Calculated properties

With HSE06 ΔSCF on r2SCAN+rVV10 geometries, we obtain for a surface Hf atom (bonded to 4 O and 2 F, and to F of the adsorbate; 3.2 Å below the adsorbate-free surface's top heavy atom) beside intact adsorbed SiF4 on F/a-HfO2 at 6.7 F atoms nm⁻² (0.84 nm⁻² coverage) (remark: its lab check passed, but had no case like this; one small patch, and a learned potential made the glass; the surface is metastable, as it has a lower form; a bond of the surface opens; less sure for a transition metal in a compound) a core-level Hf 4f7/2 binding-energy shift (relative to the substrate's own line) of 1.05 eV.
With r2SCAN ΔSCF on r2SCAN+rVV10 geometries, we obtain for a Hf atom (in C4H12HfN2; bonded to 2 N, and to 3 O of the surface) of the adsorbed product of the step Hf(NMe2)3* → Hf(NMe2)2* + NMe2* (earlier: Hf(NMe2)4 dissociates at its bond to NMe2) on clean m-ZrO2(-111) (0.75 nm⁻² coverage) (remark: not checked against measurements; the product may have lower forms; less sure for a transition metal in a compound) a core-level Hf 4f7/2 binding-energy shift (relative to Hf bonded to 4 N in gaseous Hf(NMe2)4) of 1.55 eV, an initial-state part of the Hf 4f7/2 shift (relative to Hf bonded to 4 N in gaseous Hf(NMe2)4) of 2.58 eV and a final-state (screening) part of the Hf 4f7/2 shift (relative to Hf bonded to 4 N in gaseous Hf(NMe2)4) of -1.03 eV.
Calculations on a Hf atom (bonded to 4 N, and to O of the surface) of intact adsorbed Hf(NMe2)4 on AlN(10-10) with coadsorbed OH and H, one on each first-layer Al and N atom, respectively (1.08 nm⁻² coverage) with r2SCAN ΔSCF on r2SCAN+rVV10 geometries (remark: not checked against measurements; the surface is metastable, as it has a lower form; at best metastable, as a reacted form is lower; less sure for a transition metal in a compound) yield a core-level Hf 4f7/2 binding-energy shift (relative to Hf bonded to 4 N in gaseous Hf(NMe2)4) of -0.74 eV, an initial-state part of the Hf 4f7/2 shift (relative to Hf bonded to 4 N in gaseous Hf(NMe2)4) of 0.11 eV and a final-state (screening) part of the Hf 4f7/2 shift (relative to Hf bonded to 4 N in gaseous Hf(NMe2)4) of -0.85 eV.
With PBEsol ΔSCF on r2SCAN+rVV10 geometries, we obtain for a Hf atom (bonded to 4 O, and to Ru of the surface) of intact adsorbed Hf(OiPr)4 on clean Ru(0001) (0.63 nm⁻² coverage) (remark: not checked against measurements; less sure for a transition metal in a compound) a core-level Hf 4f7/2 binding-energy shift (relative to Hf bonded to 4 O in gaseous Hf(OiPr)4, after adding the adsorbate-free surface's work function) of -0.82 eV.
With r2SCAN ΔSCF on r2SCAN+rVV10 geometries, we obtain for a Hf atom (bonded to 4 Cl, and to O of the surface) of intact adsorbed HfCl4 on hydroxylated α-quartz SiO2(10-10) with 7.6 vicinal silanol groups per nm² (0.76 nm⁻² coverage) (remark: not checked against measurements; less sure for a transition metal in a compound) a core-level Hf 4f7/2 binding-energy shift (relative to Hf bonded to 4 Cl in gaseous HfCl4) of -0.97 eV, an initial-state part of the Hf 4f7/2 shift (relative to Hf bonded to 4 Cl in gaseous HfCl4) of -0.24 eV and a final-state (screening) part of the Hf 4f7/2 shift (relative to Hf bonded to 4 Cl in gaseous HfCl4) of -0.73 eV.
With PBEsol ΔSCF on r2SCAN+rVV10 geometries, we obtain for a Hf atom (bonded to O and 11 C, and to O of the surface) of intact adsorbed Hf(MeCp)2Me(OMe) on amorphous Al2O3 with 7.2 OH groups/nm² (0.45 nm⁻² coverage) (remark: not checked against measurements; one small patch, and a learned potential made the glass; the surface is metastable, as it has a lower form; a bond of the surface opens; less sure for a transition metal in a compound) a core-level Hf 4f7/2 binding-energy shift (relative to Hf bonded to O and 11 C in gaseous Hf(MeCp)2Me(OMe)) of -0.13 eV.
Calculations on a Hf atom (bonded to 4 F) of gaseous hafnium tetrafluoride (HfF4) (free gas-phase molecule) with all-electron r2SCAN ΔSCF on r2SCAN+rVV10 geometries (remark: its lab check passed, but lacked some of these elements; less sure for a transition metal in a compound) yield a core-level Hf 4f7/2 binding-energy shift (relative to Hf bonded to 4 Cl in gaseous HfCl4) of 0.93 eV.